DFT results

- SrCa2N2 (P-3m1): HSE calculated energy band gap 2.61 eV
- NaMgAs (P4/nmm): WC calculated energy band gap 1.02 eV